First-principles data

| Crystal | Method | Result |
|---|---|---|
| Os substituting for W in free-standing monolayer 2H-WSe2 | DFT-HSE06 | most stable charge state for E_F at midgap 0.00 e; q_max (stable charge states) 1 e; lower end of the range of stable charges -1 e |
| substitutional NH3 on the S site in a freestanding 2H-MoS2 monolayer | dielectric-dependent range-separated hybrid r2SCAN | most stable charge state for E_F at midgap 0.00 e; q_max (stable charge states) 1 e; lower end of the range of stable charges -1 e |
| S interstitial defect inside an unsupported 2H-WS2 monolayer with 4% in-plane biaxial tensile strain | dielectric-dependent range-separated hybrid r2SCAN | most stable charge state for E_F at midgap 0.00 e; q_max (stable charge states) 1 e; lower end of the range of stable charges 0.00 e |
| substitutional P on the B site (P_B) in freestanding monolayer h-BN | r2SCAN+rVV10 | most stable charge state for E_F at midgap 0.00 e |
| Au on Mo's site in free-standing monolayer 2H-MoSe2 | rev-vdW-DF2 | most stable charge state for E_F at midgap 0.00 e |
| C on Te's site in free-standing monolayer 2H-MoTe2 | r2SCAN+rVV10 | most stable charge state for E_F at midgap 0.00 e |